When NaGaAs (sodium gallium arsenide) (C2/m, #12) is calculated with LDA (remark: without LO-TO splitting), the highest optical phonon frequency at Γ is 269 1/cm.